trigonal Rb₂NaTa₃O₉ (space group P-3m1, no. 164) was studied in TASK, where its average electron effective mass equals 0.44 m_0.
tetragonal GdSn₃ (space group P4/mmm, no. 123) (-1.5% uniaxial strain parallel to [110]) was studied in PBEsol+U+SOC, where its D(E) averaged from about 0.4 eV below to about 0.4 eV above E_F equals 0.479 states/eV per atom, its highest spin magnetic moment among all atomic sites equals 6.904 Bohr magnetons and its magnitude of the largest atomic orbital magnetic moment equals 0.005 Bohr magnetons.
monoclinic NaInAs (space group C2/m, no. 12) was studied in PBEsol, where its G_VRH equals 12.58 GPa, its Young's modulus (Voigt–Reuss–Hill average) equals 33.15 GPa, its ν_H equals 0.318, its longitudinal acoustic velocity (polycrystalline average) equals 3.260 km/s, its isotropic aggregate V_S equals 1.685 km/s and its Debye temperature from elastic constants equals 188.2 K.
Within r2SCAN+rVV10, rhombohedral CaCrF₆ (space group R-3, no. 148) is found to have a highest spin magnetic moment among all atomic sites of 1.723 Bohr magnetons.
Within r2SCAN, monoclinic Mn₅B₂ (space group C2/c, no. 15) (uniaxial [010] strain of +3%, laterally clamped) is found to have a D(E) averaged from about 0.4 eV below to about 0.4 eV above E_F of 0.586 states/eV per atom, a spin polarisation near the Fermi level of -23.28 %, a highest spin magnetic moment among all atomic sites of 3.242 Bohr magnetons, an elastic strain energy of 17.75 meV/atom and a uniaxial stress (tension positive) of 4.506 GPa.
CoIrCuZn (space group F-43m) was studied in PBEsol+SOC, where its D(E) averaged from about 0.2 eV below to about 0.2 eV above E_F equals 0.743 states/eV per atom, its highest spin magnetic moment among all atomic sites equals 1.656 Bohr magnetons and its magnitude of the largest atomic orbital magnetic moment equals 0.106 Bohr magnetons.
Within LDA (VWN), cubic MnIr₂Ge (space group Fm-3m, no. 225) is found to have a net magnetization of 1.20 μB/atom.
monoclinic Ca₄SnGeTe₆ (space group C2/m, no. 12) was studied in SevenNet-l3i5 (machine-learned potential), where its ΔH_f equals -1.11 eV/atom.
Within LDA, trigonal Pb₃Cd₃SSe₅ (space group P3m1, no. 156) (remark: doubtful: the gap is so narrow that the bands may be inverted) is found to have an average electron effective mass of 0.18 m_0.
C4Cl3CoO4Si (space group R3) was studied in rev-vdW-DF2, where its mean atomic volume equals 19.0 A^3/atom.
Within LDA, WSe2 (space group P-6m2) (+3% biaxial strain in the (0001) plane) is found to have an average electron effective mass of 0.44 m_0.
cubic Li₂LaRuO₆ (space group Fm-3m, no. 225) was studied in r2SCAN, where its D(E) averaged from about 0.2 eV below to about 0.2 eV above E_F equals 0.403 states/eV per atom.
orthorhombic Nb₃AlN (space group Cmcm, no. 63) was studied in r2SCAN, where its mean atomic volume equals 14.7 A^3/atom.
tetragonal IrRh₄ (space group I4/m, no. 87) was studied in vdW-DF3-opt2, where its mean atomic volume equals 13.9 A^3/atom.
cubic CuIr₇ (space group Fm-3m, no. 225) ((001) in-plane biaxial strain of -1%) was studied in r2SCAN, where its D(E) averaged from about 0.2 eV below to about 0.2 eV above E_F equals 1.254 states/eV per atom, its elastic strain energy equals 4.448 meV/atom and its avg. in-plane stress (+ = tension) equals -5.277 GPa.
Within PBEsol, Fe3In4 (space group C2/m) (at 16 GPa) is found to have a net magnetization of 0.00 μB/atom.
Zr4Au4AlGa3 (space group P-43m) was studied in r2SCAN (remark: doubtful: the k-mesh, or the interpolation on it, may be too coarse), where its energy at which optical absorption first reaches 10 per micrometre equals 1.125 eV.
tetragonal URh₂Ge₂ (space group I4/mmm, no. 139) was studied in PBEsol+SOC, where its D(E) averaged from about 0.4 eV below to about 0.4 eV above E_F equals 1.376 states/eV per atom, its highest spin magnetic moment among all atomic sites equals 1.596 Bohr magnetons and its magnitude of the largest atomic orbital magnetic moment equals 2.665 Bohr magnetons.
Within LDA, trigonal Ca₂MnI₆ (space group P-31m, no. 162) is found to have a mean atomic volume of 35.1 A^3/atom.
Within HSE06, hexagonal CoIn₂ (space group P6₂22, no. 180) (7.5 GPa) is found to have a D(E) averaged from about 0.4 eV below to about 0.4 eV above E_F of 0.389 states/eV per atom.
Within LDA, orthorhombic Ga₂Sn₄BiAs (space group Aem2, no. 39) (remark: doubtful: it includes the strain energy of another functional's geometry) is found to have a ΔH_f of 0.05 eV/atom.
Within r2SCAN, monoclinic In₃Pt₂Ga₄ (space group C2/m, no. 12) (at the lattice parameters of Mg₃Pt₂Ga₄) is found to have a D(E) averaged from about 0.2 eV below to about 0.2 eV above E_F of 0.391 states/eV per atom.
Sc2HfZr3Zn6 (space group I4mm) (-2% biaxial strain in the (001) plane) was studied in r2SCAN+SOC, where its computed E_gap equals 0.00 eV.
Within PET-MAD-S 1.6 (machine-learned potential), trigonal Cd₂Mg₂Se₃Te (space group P3m1, no. 156) (remark: without LO-TO splitting) is found to have a highest phonon wavenumber at q = 0 (without LO–TO splitting) of 297 cm⁻¹.
Within PBEsol+D3, triclinic ZnIn₃AsSe₄ (space group P1, no. 1) (P1 chemical order, 39% hetero-pairs) (remark: doubtful: it includes the strain energy of another functional's geometry) is found to have a ΔH_f of -0.46 eV/atom.
monoclinic Cd₄PbS₃Te₂ (space group Cm, no. 8) was studied in SCAN+rVV10 (remark: doubtful: it includes the strain energy of another functional's geometry), where its ΔH_f equals -0.52 eV/atom.
C14H8Se2 (space group Pbca) was studied in LDA (remark: doubtful), where its average electron effective mass equals 3.38 m_0.
orthorhombic SnGe₄Se₅ (space group Immm, no. 71) (-2% uniaxial strain parallel to [001]) was studied in SOGGA11, where its elastic strain energy equals 2.811 meV/atom and its uniaxial stress (tension positive) equals -1.774 GPa.
Within PET-OMat-S+D3(BJ) (machine-learned potential), monoclinic C₅H₅NO₃S (space group P2₁/c, no. 14) (2 GPa) (remark: without LO-TO splitting) is found to have a highest phonon wavenumber at q = 0 (without LO–TO splitting) of 3228 cm⁻¹.
tetragonal Fe₅GaAl₂ (space group P4/mmm, no. 123) was studied in TM, where its D(E) averaged from about 0.4 eV below to about 0.4 eV above E_F equals 0.948 states/eV per atom, its spin polarisation near the Fermi level equals -32.53 % and its highest spin magnetic moment among all atomic sites equals 2.188 Bohr magnetons.
Within HSE06, Ca2MnS3 (space group P-3m1) (on the lattice of Ca2MgS3) is found to have a net magnetization of 0.83 μB/atom.
monoclinic Fe₂InGa₃Se₈ (space group C2, no. 5) ((001)-layered antiferromagnetic order) was studied in MS-PBEl, where its highest spin magnetic moment among all atomic sites equals 3.310 Bohr magnetons.